Calculated properties

When ordered In0.2Ga0.2Al0.6P (space group R3m) (+1.2% biaxial strain in the (0001) plane) is calculated with DFT (r2SCAN), the atomic volume is 21.8 Å³ per atom.
We ran DFT-PBEsol on Mg2SiS4 (space group P-3m1) (-2% uniaxial strain along [11-20]) and found that its calculated electronic band gap is 2.21 eV.